rhombohedral Pd9SrBa2 (space group R-3m, #166); r2SCAN meta-GGA (remark: metallic, and in good metals electrons carry most of the heat); bulk-to-shear modulus ratio: 3.07; vl: 3.88 km s⁻¹; shear-wave speed cs: 1.85 km s⁻¹; vm: 2.08 km s⁻¹; Debye temperature TD: 228 K; minimum lattice thermal conductivity: 0.57 W/m-K
monoclinic C12H16CaK2N12O16 (space group C2/m, #12); r2SCAN+rVV10; bulk-to-shear modulus ratio: 3.86; vl: 4.52 km s⁻¹; shear-wave speed cs: 1.99 km s⁻¹; vm: 2.24 km s⁻¹; Debye temperature TD: 312 K; minimum lattice thermal conductivity: 1.0 W/m-K
ScTi2NiIr2Al3 (space group Amm2); r2SCAN meta-GGA (remark: metallic, and in good metals electrons carry most of the heat); bulk-to-shear modulus ratio: 2.14; vl: 5.78 km s⁻¹; shear-wave speed cs: 3.10 km s⁻¹; vm: 3.46 km s⁻¹; Debye temperature TD: 416 K; minimum lattice thermal conductivity: 1.1 W/m-K
orthorhombic PtRhMg4La2 (space group Amm2, #38); r2SCAN meta-GGA (remark: metallic, and in good metals electrons carry most of the heat); bulk-to-shear modulus ratio: 2.49; vl: 3.93 km s⁻¹; shear-wave speed cs: 2.01 km s⁻¹; vm: 2.25 km s⁻¹; Debye temperature TD: 235 K; minimum lattice thermal conductivity: 0.54 W/m-K
hexagonal Sn2Pt4YLa (space group P-6m2, #187); r2SCAN meta-GGA (remark: metallic, and in good metals electrons carry most of the heat); bulk-to-shear modulus ratio: 2.75; vl: 3.89 km s⁻¹; shear-wave speed cs: 1.92 km s⁻¹; vm: 2.16 km s⁻¹; Debye temperature TD: 232 K; minimum lattice thermal conductivity: 0.56 W/m-K
tetragonal AgCo4Sc5 (space group P4/mmm, #123); r2SCAN meta-GGA (remark: metallic, and in good metals electrons carry most of the heat); bulk-to-shear modulus ratio: 1.67; vl: 5.44 km s⁻¹; shear-wave speed cs: 3.14 km s⁻¹; vm: 3.48 km s⁻¹; Debye temperature TD: 408 K; minimum lattice thermal conductivity: 1.0 W/m-K
cubic PdNi4Ti (space group F-43m, #216); r2SCAN meta-GGA (remark: metallic, and in good metals electrons carry most of the heat); bulk-to-shear modulus ratio: 2.05; vl: 6.18 km s⁻¹; shear-wave speed cs: 3.36 km s⁻¹; vm: 3.75 km s⁻¹; Debye temperature TD: 488 K; minimum lattice thermal conductivity: 1.4 W/m-K
cubic InIrZrMg (space group F-43m, #216); r2SCAN meta-GGA; bulk-to-shear modulus ratio: 2.57; vl: 4.67 km s⁻¹; shear-wave speed cs: 2.36 km s⁻¹; vm: 2.65 km s⁻¹; Debye temperature TD: 301 K; minimum lattice thermal conductivity: 0.76 W/m-K